Relaxed structures from a DFT study of these cases:
- an O vacancy with added H near the interface of amorphous La2O3 on amorphous SiO2
- an O vacancy near the interface of amorphous La2O3 on amorphous SiO2

They can include metastable forms and reference structures, such as a clean host or a free molecule. Learned potentials proposed many of the starting structures, and made any amorphous part.

A periodic cell (HLa36O123Si35, charge +3), relaxed in r2SCAN:
195
Lattice="11 0 0 0 11 0 0 0 26.0342" pbc="T T T"
Si 1.391 3.878 0.023
La 4.902 10.468 0.008
O 4.639 5.78 0.092
O 5.788 8.109 0.265
O 0.896 8.177 0.345
La 1.335 0.846 0.447
O 7.406 10.863 0.54
La 8.692 2.972 0.708
O 9.956 0.492 0.78
O 2.735 3.321 0.813
La 10.368 6.335 0.786
O 0.104 3.359 0.865
O 3.014 10.401 1.068
La 2.81 7.073 1.341
O 6.044 3.245 1.548
O 8.747 5 2.107
La 7.24 9.014 2.402
O 5.389 10.593 2.417
O 0.877 6.069 2.557
O 9.532 8.504 2.707
O 8.562 2.038 2.829
La 6.426 5.319 2.76
O 1.262 0.891 2.923
O 4.088 5.794 2.942
La 10.011 0.033 3.243
La 2.733 3.897 3.232
La 6.324 1.568 3.416
O 2.605 8.297 3.368
La 3.163 10.588 3.411
O 6.395 7.514 3.991
La 9.69 3.93 4.088
O 3.884 2.205 4.214
La 0.22 7.607 4.16
O 7.87 10.338 4.384
O 6.838 3.948 4.516
O 1.017 3.698 4.768
La 3.986 7.222 4.949
O 10.125 1.718 5.027
O 0.321 9.931 5.022
La 1.306 1.546 5.541
O 3.586 5.021 5.649
O 9.986 5.746 5.601
O 6.141 1.301 5.841
O 3.18 10.385 5.892
La 7.443 8.482 5.979
O 1.762 7.412 6.147
La 5.229 3.445 6.175
La 8.383 0.987 6.35
La 1.438 5.099 6.725
O 5.31 8.106 6.858
La 1.36 9.536 6.992
La 4.927 10.586 7.521
O 1.513 2.681 7.591
O 7.39 10.264 7.619
O 8.628 3.018 7.651
La 8.814 5.557 7.717
O 10.47 0.277 7.843
O 8.876 7.874 7.764
O 6.272 4.953 8.007
O 5.013 2.008 8.379
O 10.893 5.01 8.582
O 2.718 10.798 8.683
O 2.804 5.466 8.8
La 4.8 6.64 8.853
La 10.499 2.554 9.001
La 9.246 9.774 9.07
La 2.965 2.152 9.34
La 6.936 3.045 9.305
O 4.824 9.02 9.742
O 8.718 1.354 10.167
O 8.498 4.67 10.177
La 1.204 5.713 10.365
O 0.186 8.66 10.504
La 2.546 9.61 10.685
O 1.154 3.346 10.768
O 6.023 6.465 11.088
O 2.968 7.2 11.224
O 2.606 0.907 11.351
O 8.43 9.711 11.354
La 6.244 8.763 11.475
O 4.049 3.745 11.664
O 6.652 2.801 11.765
La 7.854 5.339 12.108
La 8.084 0.867 12.177
O 5.721 10.937 12.41
Si 5.335 3.312 12.563
La 10.249 8.672 12.556
La 2.095 2.548 12.667
La 4.123 6.179 12.824
O 10.463 6.02 13
O 1.483 9.598 13.005
O 8.095 7.62 13.172
O 5.852 4.607 13.374
O 1.891 4.96 13.447
O 4.702 2.144 13.548
O 10.125 2.514 13.604
Si 5.043 0.551 13.727
O 5.614 7.842 13.789
O 9.713 10.884 13.829
Si 0.603 5.668 14.041
O 3.603 10.915 14.137
Si 2.121 10.279 14.289
Si 7.091 7.784 14.442
Si 10.53 1.025 14.537
O 1.126 0.643 14.649
O 6.227 0.487 14.86
Si 9.643 3.279 15.022
O 0.944 6.895 15.058
O 8.233 4.021 15.231
O 10.882 4.456 15.258
O 7.435 9.148 15.27
O 7.413 6.523 15.45
O 2.274 9.124 15.438
O 3.52 6.56 15.464
O 9.986 1.914 15.844
Si 2.217 7.558 15.841
Si 6.795 10.45 15.984
H 0.414 4.275 16.068
O 5.602 4.803 16.143
Si 7.217 5.094 16.143
Si 4.21 5.51 16.59
O 7.947 0.17 16.872
O 3.056 4.395 16.891
O 5.499 10.061 16.861
O 2.11 7.478 17.442
O 0.98 2.934 17.674
O 7.766 5.036 17.669
O 4.474 6.431 17.887
O 7.69 2.526 18.061
Si 8.374 1.057 18.163
Si 2.398 3.596 18.161
O 9.984 1.227 18.339
Si 5.249 9.875 18.446
Si 3.365 7.471 18.497
O 3.428 2.447 18.601
O 3.972 8.932 18.649
Si 10.832 2.529 18.802
O 9.829 3.81 18.834
Si 8.206 3.9 18.766
O 6.612 9.193 19.026
O 4.9 0.302 19.124
O 1.931 4.615 19.328
O 7.839 0.417 19.532
Si 3.817 1.331 19.724
O 2.881 6.949 19.908
Si 7.621 9.918 20.073
O 2.495 0.527 20.198
O 0.536 2.242 20.229
O 7.653 4.08 20.271
O 9.082 9.245 20.256
Si 2.474 5.532 20.555
O 4.457 2.153 20.963
Si 1.198 0.998 21.07
O 3.782 4.762 21.073
O 0.368 8.245 21.221
O 0.087 10.843 21.152
Si 10.297 9.447 21.339
O 6.75 9.999 21.416
Si 4.43 3.512 21.837
O 1.454 5.931 21.752
Si 7.487 3.857 21.882
O 5.914 3.921 22.259
Si 1.338 7.486 22.277
O 2.872 8.072 22.296
O 8.029 2.404 22.402
O 1.752 1.489 22.506
O 8.179 5.054 22.706
O 9.568 9.436 22.772
Si 6.297 10.066 22.931
O 3.599 3.273 23.211
O 4.75 9.677 23.225
O 6.4 0.569 23.513
Si 3.87 8.331 23.52
Si 7.576 1.679 23.8
Si 2.527 2.143 23.77
O 0.802 7.757 23.775
O 7.192 9.037 23.792
O 4.909 7.153 23.866
O 9.017 7.134 24.042
Si 8.78 8.714 23.961
Si 8.335 5.659 24.204
O 8.808 0.88 24.516
O 1.406 2.943 24.657
O 0.981 10.33 24.746
O 3.414 1.285 24.814
O 6.997 2.733 24.853
O 3.023 8.605 24.892
O 6.9 5.913 24.962
Si 1.318 8.807 24.964
O 9.249 4.83 25.201
Si 5.589 6.819 25.331
O 9.211 9.336 25.389
La 4.892 3.512 25.663
Si 8.84 10.869 25.838
O 1.442 5.458 25.867

A periodic cell (HLa36O123Si35, charge +3), relaxed in r2SCAN:
195
Lattice="11 0 0 0 11 0 0 0 26.0342" pbc="T T T"
La 4.892 10.484 0.082
O 4.745 5.825 0.283
O 5.866 8.153 0.308
La 1.354 0.912 0.372
O 0.912 8.211 0.366
O 7.433 10.912 0.644
La 8.743 3.069 0.711
O 2.761 3.424 0.717
O 9.991 0.535 0.779
La 10.284 6.485 0.84
O 0.171 3.397 0.863
O 2.974 10.463 1.103
La 2.765 7.076 1.386
O 5.978 3.239 1.485
O 8.66 5.029 2.144
La 7.284 9.015 2.442
O 5.333 10.6 2.452
La 6.199 5.373 2.65
O 0.84 6.109 2.562
O 9.569 8.346 2.562
O 8.546 2.094 2.812
O 1.308 1.148 2.876
La 2.252 3.928 3.079
La 10.085 0.171 3.207
O 3.873 5.654 3.182
La 6.375 1.596 3.26
O 2.548 8.331 3.342
La 3.032 10.587 3.456
O 6.291 7.532 3.941
La 0.185 7.654 4.169
La 9.299 4.103 4.261
O 6.756 3.997 4.367
O 8.062 10.236 4.371
O 3.382 2.575 4.637
O 10.085 1.817 4.932
O 0.769 4.059 4.932
O 0.548 10.08 4.856
La 4.001 7.416 5.054
La 1.229 1.78 5.544
O 6.207 1.401 5.582
O 9.283 6.227 5.552
O 3.386 10.033 5.882
La 5.146 3.482 6.03
La 7.589 8.282 5.971
O 1.593 7.465 6.214
La 8.38 0.928 6.253
O 3.905 5.545 6.464
La 1.61 5.179 6.926
O 5.471 8.078 6.868
La 1.376 9.661 6.983
O 8.715 3.025 7.481
O 1.444 2.76 7.631
O 7.415 10.297 7.588
La 4.978 10.457 7.596
O 10.482 0.255 7.736
La 8.841 5.593 7.851
O 6.428 4.908 8.031
O 4.957 2.072 8.123
O 8.667 7.838 8.085
La 4.863 6.453 8.65
O 0.004 5.174 8.68
O 2.719 10.807 8.723
La 10.426 2.565 9.018
La 6.961 2.897 9.131
O 2.919 5.025 9.081
La 9.235 9.832 9.106
La 3.019 2.411 9.233
O 4.859 9 9.696
O 8.733 1.225 10.129
O 8.639 4.281 10.173
La 1.294 5.707 10.545
O 0.327 8.699 10.506
La 2.706 9.539 10.683
O 1.053 3.088 10.818
O 6.168 6.328 11.024
O 6.083 2.023 11.182
O 3.112 7.147 11.282
O 3.438 1.167 11.446
O 8.432 9.693 11.385
La 6.275 8.608 11.47
O 3.897 3.606 11.712
Si 4.666 2.183 11.903
La 8.088 5.353 12.004
La 7.988 0.806 12.162
La 10.342 8.708 12.554
La 1.825 2.566 12.743
La 4.36 5.827 12.722
O 10.622 6.133 12.654
O 5.678 10.592 12.679
O 1.583 9.904 12.863
O 6.358 4.395 13.173
O 1.839 4.882 13.236
O 8.226 7.578 13.183
O 4.84 1.967 13.53
O 9.999 2.345 13.555
O 5.73 7.558 13.742
H 6.138 3.669 13.766
Si 5.069 0.387 13.936
Si 0.523 5.582 13.882
O 9.643 10.779 13.906
Si 2.096 10.317 14.318
Si 7.186 7.662 14.437
O 3.59 10.925 14.419
Si 10.433 0.964 14.585
O 1.05 0.617 14.703
O 10.718 4.494 14.827
O 0.912 6.825 14.87
O 6.272 0.452 15.027
Si 9.655 3.294 14.962
O 8.184 3.892 15.29
O 3.477 6.452 15.344
O 2.143 9.017 15.289
O 7.418 9.056 15.25
O 7.557 6.454 15.483
Si 2.163 7.447 15.699
O 10.005 1.952 15.845
O 5.607 4.811 15.992
Si 7.247 5.02 16.134
Si 6.884 10.344 16.055
Si 4.202 5.467 16.506
O 8.09 0.034 16.885
O 3.107 4.319 16.863
O 5.623 9.959 16.972
O 2.091 7.418 17.31
O 1.059 2.773 17.729
O 7.683 4.941 17.696
O 4.463 6.424 17.779
O 7.717 2.421 18.076
Si 2.435 3.528 18.13
Si 8.44 0.97 18.166
O 10.036 1.152 18.368
Si 3.325 7.436 18.388
Si 5.246 9.796 18.528
O 3.523 2.429 18.594
O 3.92 8.9 18.588
Si 10.862 2.481 18.802
Si 8.217 3.814 18.755
O 9.842 3.751 18.79
O 4.895 0.229 19.192
O 6.541 9.083 19.221
O 1.963 4.552 19.302
O 7.854 0.32 19.505
Si 3.834 1.313 19.731
O 2.839 6.926 19.81
Si 7.616 9.874 20.148
O 2.481 0.552 20.194
O 0.482 2.241 20.285
O 7.695 4.013 20.28
O 9.067 9.183 20.353
Si 2.49 5.512 20.497
O 4.467 2.141 20.977
O 3.831 4.786 21.02
Si 1.184 1 21.074
O 0.098 10.819 21.172
O 0.389 8.229 21.262
Si 10.313 9.428 21.388
O 6.806 10.127 21.51
O 1.498 5.911 21.726
Si 4.448 3.53 21.797
Si 7.506 3.831 21.886
O 5.929 3.92 22.262
Si 1.376 7.453 22.286
O 2.921 8.022 22.322
O 8.017 2.371 22.427
O 1.753 1.483 22.512
O 8.194 5.026 22.733
O 9.617 9.45 22.843
Si 6.299 10.104 23
O 3.591 3.325 23.17
O 4.764 9.658 23.261
O 6.358 0.593 23.643
Si 3.888 8.314 23.563
Si 2.524 2.197 23.732
Si 7.572 1.688 23.842
O 0.849 7.734 23.793
O 7.201 9.063 23.838
O 4.899 7.126 23.97
Si 8.787 8.74 24.003
O 9.006 7.155 24.061
Si 8.35 5.668 24.214
O 8.795 0.868 24.546
O 1.389 3.021 24.593
O 0.988 10.328 24.739
O 3.4 1.356 24.805
O 7.051 2.788 24.877
O 3.04 8.623 24.929
O 6.912 5.906 24.991
Si 1.336 8.809 24.969
O 9.287 4.885 25.229
Si 5.638 6.844 25.412
O 9.194 9.347 25.452
La 4.906 3.558 25.574
O 1.418 5.545 25.863
Si 8.842 10.893 25.886
Si 1.391 3.961 25.979

A periodic cell (HLa36O123Si35, charge +1), relaxed in r2SCAN:
195
Lattice="11 0 0 0 11 0 0 0 26.0342" pbc="T T T"
La 4.886 10.477 0.025
Si 1.337 3.89 0.098
O 5.711 8.12 0.26
O 0.904 8.203 0.299
La 1.311 0.838 0.46
O 7.375 10.864 0.552
O 9.934 0.464 0.815
La 8.671 2.994 0.768
O 0.082 3.307 0.945
O 2.711 3.355 0.855
La 10.311 6.445 0.868
O 3.005 10.406 1.079
La 2.773 7.102 1.375
O 6.028 3.31 1.58
O 8.75 5.035 2.162
O 5.378 10.63 2.438
La 7.233 9.058 2.459
O 0.835 6.135 2.605
O 9.532 8.488 2.683
La 6.451 5.36 2.828
O 1.257 0.878 2.923
O 8.565 2.07 2.869
O 4.099 5.842 2.926
La 10.029 0.065 3.29
La 2.782 3.917 3.304
O 2.616 8.335 3.405
La 6.321 1.602 3.484
La 3.155 10.639 3.452
O 6.404 7.554 4.03
La 9.75 3.979 4.118
O 3.924 2.19 4.194
La 0.225 7.658 4.248
O 7.871 10.371 4.385
O 6.85 4.01 4.561
O 1.056 3.721 4.826
O 10.16 1.757 5.03
La 4.006 7.261 4.975
O 0.301 9.942 5.09
O 3.613 5.032 5.605
O 9.998 5.798 5.617
La 1.301 1.574 5.677
O 6.215 1.399 5.87
O 3.145 10.502 5.945
La 7.462 8.551 6.049
O 1.793 7.466 6.172
La 5.276 3.518 6.263
La 8.457 1.058 6.409
La 1.489 5.158 6.792
O 5.321 8.189 6.851
La 1.404 9.582 7.104
O 7.45 10.344 7.642
La 4.961 10.643 7.602
O 1.549 2.769 7.664
O 8.696 3.077 7.656
O 10.573 0.32 7.808
La 8.833 5.609 7.761
O 8.882 7.927 7.816
O 6.323 4.981 8.035
O 5.025 2.062 8.388
O 10.92 5.144 8.616
O 2.868 5.614 8.759
O 2.831 10.841 8.765
La 4.867 6.754 8.954
La 10.553 2.727 9.125
La 9.331 9.858 9.124
La 6.987 3.021 9.324
La 2.994 2.238 9.448
O 5.022 9.111 9.709
O 8.865 1.382 10.171
O 8.546 4.571 10.218
La 1.288 5.937 10.412
O 0.304 8.761 10.451
O 1.189 3.552 10.753
La 2.755 9.743 10.842
O 6.152 6.559 11.104
O 3.228 7.28 11.136
O 2.349 1.039 11.378
O 8.465 9.798 11.373
O 4.095 3.672 11.519
O 6.478 2.318 11.621
La 6.3 8.841 11.585
La 8.02 5.384 12.164
La 8.356 1.011 12.256
H 0.687 0.613 12.438
Si 5.333 3.118 12.427
O 4.819 10.549 12.368
O 10.583 6.271 12.621
La 10.286 8.701 12.563
La 2.037 2.795 12.735
La 4.282 6.127 12.767
O 0.1 1.211 12.957
O 1.941 5.22 13.05
O 1.509 9.67 13.081
O 5.983 4.404 13.152
O 8.153 7.656 13.292
O 4.574 2.058 13.457
Si 4.72 0.43 13.694
Si 0.537 5.624 13.761
O 5.662 7.758 13.847
O 9.511 10.553 14.015
Si 9.388 3.406 14.421
O 10.849 4.3 14.422
O 3.364 0.091 14.52
O 6.126 0.268 14.546
Si 10.588 0.62 14.496
Si 7.12 7.761 14.55
Si 2.07 10.106 14.521
O 0.894 6.729 14.941
O 9.98 1.979 15.121
O 0.888 0.001 15.25
O 2.512 8.77 15.328
O 3.511 6.25 15.377
O 7.349 9.106 15.435
O 8.347 4.069 15.561
O 7.422 6.526 15.564
Si 2.21 7.245 15.735
Si 6.714 10.511 15.878
O 5.685 4.699 16.118
Si 7.292 5.082 16.267
O 7.835 0.416 16.623
Si 4.273 5.338 16.56
O 3.165 4.214 16.931
O 5.47 10.296 16.887
O 2.098 7.226 17.348
O 0.991 2.853 17.707
O 4.516 6.353 17.797
O 7.655 5.145 17.862
Si 8.288 1.153 17.99
O 9.899 1.327 18.074
O 7.574 2.596 18.145
Si 2.395 3.504 18.171
Si 3.373 7.371 18.365
O 3.928 8.866 18.42
Si 5.183 9.866 18.415
O 3.401 2.356 18.686
Si 10.766 2.537 18.728
Si 8.16 3.949 18.837
O 9.78 3.82 18.883
O 6.516 9.146 19.038
O 4.799 0.18 19.277
O 7.839 0.342 19.302
O 1.957 4.562 19.327
Si 3.749 1.265 19.824
O 2.947 6.917 19.829
Si 7.59 9.918 19.988
O 0.376 2.167 20.193
O 9.036 9.221 20.232
O 2.408 0.5 20.304
O 7.632 4.094 20.365
Si 2.513 5.519 20.506
Si 1.082 1.012 21.098
O 4.399 2.103 21.056
O 3.81 4.753 21.071
O 0.336 8.234 21.178
O 0.002 10.828 21.206
Si 10.241 9.416 21.323
O 6.817 10.15 21.383
O 1.485 5.947 21.693
Si 4.389 3.495 21.876
Si 7.45 3.85 21.951
Si 1.338 7.495 22.219
O 2.863 8.104 22.224
O 5.873 3.869 22.341
O 1.615 1.576 22.526
O 8.017 2.405 22.464
O 8.121 5.044 22.796
O 9.534 9.368 22.764
Si 6.292 10.117 22.877
O 4.738 9.716 23.093
O 3.509 3.321 23.232
Si 3.863 8.384 23.443
O 6.372 0.584 23.555
O 0.815 7.765 23.725
O 7.149 9.058 23.747
Si 2.438 2.187 23.788
O 4.906 7.215 23.816
Si 7.551 1.686 23.855
Si 8.723 8.711 23.966
O 8.945 7.135 24.102
Si 8.271 5.662 24.284
O 8.791 0.884 24.549
O 1.343 2.976 24.716
O 0.935 10.347 24.72
O 3.339 1.306 24.805
O 3.02 8.679 24.813
O 6.969 2.729 24.915
Si 1.312 8.829 24.913
O 6.817 5.909 25.014
O 9.193 4.866 25.298
Si 5.503 6.844 25.309
O 9.162 9.339 25.389
La 4.854 3.543 25.705
Si 8.815 10.868 25.864
O 1.344 5.47 25.951
O 4.488 5.818 26.029

A periodic cell (HLa36O123Si35, charge +1), relaxed in r2SCAN:
195
Lattice="11 0 0 0 11 0 0 0 26.0342" pbc="T T T"
O 4.522 5.801 0.028
La 4.893 10.467 0.038
Si 1.34 3.898 0.097
O 5.72 8.111 0.284
O 0.89 8.204 0.327
La 1.319 0.849 0.463
O 7.385 10.858 0.569
O 9.942 0.472 0.816
La 8.685 2.993 0.771
O 0.086 3.311 0.943
O 2.711 3.359 0.856
La 10.305 6.444 0.892
O 3.007 10.409 1.08
La 2.774 7.089 1.374
O 6.01 3.29 1.578
O 8.742 5.011 2.173
O 5.374 10.606 2.443
La 7.236 9.038 2.47
O 0.844 6.116 2.615
O 9.537 8.427 2.669
La 6.424 5.357 2.798
O 1.248 0.872 2.918
O 8.548 2.046 2.87
O 4.085 5.832 2.935
La 10.03 0.047 3.277
La 2.748 3.92 3.302
La 6.3 1.599 3.448
O 2.601 8.316 3.401
La 3.145 10.612 3.452
O 6.389 7.535 4.027
O 3.877 2.185 4.215
La 9.685 3.958 4.154
La 0.223 7.626 4.252
O 7.897 10.313 4.398
O 6.845 4.004 4.531
O 1.022 3.716 4.83
O 10.151 1.726 5.016
La 3.997 7.265 4.985
O 0.327 9.931 5.063
La 1.298 1.556 5.639
O 3.61 5.024 5.602
O 9.959 5.804 5.625
O 6.211 1.384 5.813
O 3.209 10.36 5.909
La 7.469 8.485 6.056
La 5.278 3.505 6.231
O 1.794 7.427 6.202
La 8.429 1.01 6.373
La 1.51 5.109 6.798
O 5.335 8.122 6.881
La 1.402 9.563 7.082
O 1.551 2.724 7.621
O 8.689 3.064 7.602
O 7.435 10.293 7.605
La 4.957 10.598 7.582
O 10.559 0.333 7.788
La 8.871 5.597 7.781
O 8.905 7.905 7.835
O 6.348 4.974 8.021
O 5.081 2.041 8.341
O 10.949 5.087 8.63
O 2.796 10.843 8.679
O 2.939 5.376 8.789
La 4.868 6.688 8.956
La 10.553 2.619 9.06
La 9.344 9.848 9.11
La 7.019 3.025 9.275
La 3.056 2.277 9.405
O 4.977 9.11 9.734
O 8.773 1.348 10.107
O 8.559 4.511 10.241
La 1.346 5.732 10.442
O 0.351 8.885 10.373
O 1.183 3.373 10.688
La 2.669 9.718 10.734
O 6.176 6.538 11.062
O 3.22 7.184 11.113
O 2.755 0.999 11.336
O 8.524 9.757 11.36
O 6.193 2.115 11.533
La 6.361 8.799 11.531
O 4.016 3.74 11.564
H 5.808 1.12 11.695
La 8.107 5.403 12.174
La 8.49 0.969 12.255
Si 5.231 3.139 12.431
O 5.498 10.942 12.36
O 10.649 6.255 12.566
La 10.366 8.714 12.554
La 1.909 2.544 12.702
O 10.846 1.389 12.816
La 4.265 6.099 12.758
O 6.085 4.349 13.015
O 1.628 9.534 13.002
O 1.923 5.063 13.076
O 8.194 7.659 13.298
O 4.573 2.132 13.566
Si 4.953 0.539 13.766
Si 0.542 5.581 13.757
O 5.683 7.779 13.775
O 9.678 10.509 14.033
Si 10.651 0.752 14.326
O 3.626 10.825 14.301
Si 9.328 3.397 14.45
Si 2.163 10.122 14.388
O 10.739 4.359 14.464
Si 7.126 7.784 14.524
O 6.232 0.486 14.77
O 1.136 0.309 14.907
O 0.911 6.742 14.889
O 9.935 1.975 15.154
O 3.499 6.349 15.372
O 2.368 8.875 15.408
O 7.329 9.152 15.377
O 8.277 4.074 15.579
O 7.388 6.561 15.568
Si 2.169 7.313 15.736
Si 6.766 10.528 15.977
O 5.633 4.755 16.078
Si 7.246 5.11 16.266
Si 4.233 5.402 16.547
O 7.918 0.297 16.8
O 3.122 4.279 16.915
O 5.478 10.272 16.916
O 2.074 7.255 17.353
O 0.982 2.886 17.742
O 4.49 6.39 17.803
O 7.592 5.146 17.869
Si 8.322 1.144 18.108
O 9.926 1.336 18.193
O 7.589 2.586 18.164
Si 2.392 3.544 18.166
Si 3.344 7.404 18.375
Si 5.177 9.883 18.448
O 3.914 8.894 18.46
O 3.419 2.397 18.65
Si 10.768 2.59 18.782
Si 8.139 3.962 18.839
O 9.764 3.865 18.889
O 6.525 9.185 19.062
O 4.794 0.213 19.285
O 1.974 4.583 19.346
O 7.845 0.398 19.453
Si 3.741 1.311 19.804
O 2.919 6.951 19.84
Si 7.585 9.934 20.044
O 2.389 0.558 20.274
O 0.378 2.25 20.257
O 9.032 9.23 20.262
O 7.615 4.099 20.371
Si 2.51 5.55 20.522
O 4.38 2.152 21.039
Si 1.078 1.05 21.106
O 3.82 4.809 21.098
O 0.347 8.271 21.203
O 10.995 10.865 21.201
Si 10.245 9.447 21.341
O 6.782 10.096 21.429
O 1.474 5.966 21.707
Si 4.385 3.53 21.88
Si 7.447 3.852 21.958
Si 1.336 7.512 22.241
O 2.867 8.107 22.259
O 5.872 3.877 22.36
O 1.631 1.563 22.543
O 8.011 2.404 22.469
O 8.129 5.042 22.802
O 9.536 9.4 22.784
Si 6.285 10.105 22.928
O 3.503 3.341 23.233
O 4.733 9.712 23.177
Si 3.86 8.368 23.487
O 6.37 0.585 23.575
O 0.806 7.77 23.747
Si 2.446 2.198 23.794
O 4.907 7.198 23.843
O 7.157 9.06 23.798
Si 7.554 1.686 23.863
Si 8.738 8.716 23.981
O 8.962 7.139 24.09
Si 8.29 5.666 24.286
O 8.792 0.878 24.555
O 1.344 2.983 24.716
O 0.953 10.345 24.736
O 3.355 1.329 24.815
O 6.983 2.733 24.925
O 3.013 8.643 24.858
Si 1.307 8.824 24.941
O 6.843 5.92 25.026
O 9.21 4.871 25.302
Si 5.521 6.835 25.331
O 9.181 9.336 25.407
La 4.852 3.527 25.693
Si 8.821 10.866 25.873
O 1.351 5.478 25.954

A periodic cell (HLa36O123Si35, charge +1), relaxed in r2SCAN:
195
Lattice="11 0 0 0 11 0 0 0 26.0342" pbc="T T T"
O 4.544 5.779 0.002
La 4.9 10.453 0.032
Si 1.347 3.885 0.075
O 5.727 8.101 0.258
O 0.93 8.193 0.328
La 1.331 0.851 0.466
O 7.407 10.83 0.569
La 8.7 2.979 0.745
O 9.971 0.424 0.812
O 2.725 3.349 0.826
O 0.106 3.293 0.935
La 10.313 6.447 0.876
O 3.019 10.435 1.079
La 2.791 7.029 1.368
O 6.074 3.261 1.545
O 8.755 4.998 2.152
La 7.243 8.983 2.431
O 5.391 10.562 2.426
O 0.863 6.095 2.586
O 9.532 8.367 2.614
O 8.603 2.039 2.833
La 6.46 5.293 2.807
O 4.099 5.747 2.922
O 1.297 0.906 2.951
La 10.04 0.029 3.281
La 2.758 3.821 3.289
La 6.359 1.523 3.432
O 2.662 8.288 3.392
La 3.16 10.601 3.455
O 6.398 7.491 4.016
O 4.063 2.2 4.109
La 9.714 3.911 4.118
La 0.219 7.598 4.217
O 7.886 10.315 4.34
O 6.966 3.985 4.568
O 1.042 3.645 4.837
La 4.014 7.166 4.949
O 10.116 1.683 5.037
O 0.294 9.875 4.996
O 3.618 4.942 5.613
O 10.047 5.753 5.601
La 1.258 1.49 5.721
O 6.219 1.334 5.825
O 3.047 10.639 5.939
La 7.415 8.538 6.032
O 1.823 7.372 6.138
La 5.329 3.461 6.194
La 8.436 1.013 6.436
La 1.465 5.096 6.737
O 5.263 8.174 6.845
La 1.346 9.462 7.085
O 8.691 3.069 7.637
O 7.4 10.292 7.626
La 4.897 10.627 7.593
O 1.549 2.741 7.693
La 8.839 5.586 7.707
O 8.876 7.902 7.744
O 10.556 0.245 7.807
O 6.292 4.981 8.062
O 5.043 2.05 8.365
O 10.922 5.157 8.557
O 2.816 10.188 8.671
O 2.915 5.369 8.864
La 4.85 6.761 8.972
La 10.57 2.676 9.121
La 9.282 9.781 9.13
La 7.011 3.027 9.316
La 3.144 2.923 9.405
O 5.18 9.068 9.789
O 8.793 1.387 10.107
O 8.616 4.601 10.188
La 1.105 6.055 10.387
O 0.051 8.468 10.44
O 1.11 3.626 10.719
La 2.96 9.88 10.853
O 2.697 1.268 11.045
O 3.142 7.333 11.083
O 6.107 6.446 11.18
O 8.492 9.802 11.409
O 4.193 3.894 11.601
La 6.401 8.778 11.647
O 6.625 2.668 11.73
La 8.099 5.339 12.134
La 8.449 1.051 12.257
O 5.016 10.605 12.358
Si 5.316 3.173 12.492
La 1.872 2.615 12.611
O 10.602 6.229 12.612
La 10.308 8.719 12.609
La 4.127 6.217 12.723
O 10.859 1.45 12.89
O 1.587 9.68 13.005
O 1.917 5.102 13.129
O 8.169 7.581 13.344
O 4.585 2.059 13.424
O 5.858 4.394 13.509
Si 4.809 0.446 13.696
Si 0.523 5.591 13.797
O 5.662 7.714 13.881
O 9.55 10.6 14.013
Si 10.569 0.787 14.375
Si 2.066 10.184 14.448
O 3.446 0.047 14.456
Si 9.322 3.459 14.503
H 5.823 4.273 14.482
O 6.174 0.377 14.605
O 10.748 4.382 14.553
Si 7.119 7.755 14.583
O 0.891 6.777 14.909
O 0.955 0.23 15.062
O 9.861 2.021 15.197
O 3.487 6.353 15.388
O 2.383 8.877 15.369
O 7.358 9.157 15.37
O 8.261 4.119 15.649
O 7.406 6.617 15.712
Si 2.163 7.333 15.744
Si 6.741 10.537 15.894
O 5.658 4.774 16.119
Si 7.283 5.165 16.381
Si 4.227 5.429 16.566
O 7.855 0.388 16.694
O 3.143 4.287 16.929
O 5.474 10.281 16.867
O 2.079 7.285 17.362
O 0.981 2.91 17.724
O 4.503 6.419 17.809
Si 8.31 1.161 18.034
O 7.594 5.173 17.974
O 9.916 1.348 18.119
O 7.581 2.603 18.157
Si 2.394 3.547 18.169
Si 3.351 7.431 18.383
Si 5.192 9.899 18.408
O 3.919 8.92 18.451
O 3.414 2.392 18.641
Si 10.769 2.573 18.754
O 9.766 3.846 18.917
Si 8.145 3.943 18.886
O 6.529 9.184 19.026
O 4.827 0.235 19.246
O 7.865 0.374 19.364
O 1.989 4.584 19.353
Si 3.762 1.309 19.789
O 2.933 6.956 19.841
Si 7.598 9.932 20.003
O 0.393 2.203 20.213
O 9.039 9.219 20.24
O 2.424 0.535 20.266
O 7.603 4.053 20.403
Si 2.536 5.551 20.526
O 4.399 2.155 21.021
Si 1.1 1.02 21.081
O 3.855 4.813 21.087
O 0.341 8.233 21.197
O 0.025 10.829 21.165
Si 10.254 9.425 21.319
O 6.805 10.13 21.391
O 1.5 5.953 21.714
Si 4.393 3.525 21.878
Si 7.447 3.812 21.988
Si 1.342 7.499 22.243
O 2.868 8.106 22.246
O 5.875 3.848 22.395
O 1.633 1.546 22.52
O 8.021 2.361 22.47
O 8.147 5.005 22.803
O 9.553 9.405 22.766
Si 6.304 10.085 22.892
O 4.752 9.692 23.124
O 3.485 3.337 23.211
Si 3.873 8.363 23.465
O 6.389 0.546 23.582
O 0.822 7.768 23.749
O 7.173 9.019 23.74
Si 2.444 2.183 23.776
O 4.91 7.184 23.822
Si 7.571 1.646 23.866
Si 8.754 8.696 23.95
O 8.994 7.12 24.039
Si 8.313 5.658 24.272
O 8.814 0.851 24.559
O 1.338 2.96 24.7
O 0.964 10.341 24.74
O 3.364 1.319 24.79
O 3.038 8.656 24.841
O 6.999 2.706 24.912
Si 1.332 8.823 24.942
O 6.868 5.928 25.004
O 9.229 4.869 25.293
Si 5.534 6.823 25.307
O 9.181 9.302 25.386
La 4.873 3.502 25.687
O 1.358 5.463 25.924
Si 8.843 10.832 25.872
